* Nb2WTiSi4 (Pmm2): DFT-HSE06 average volume per atom 15.2 A^3/atom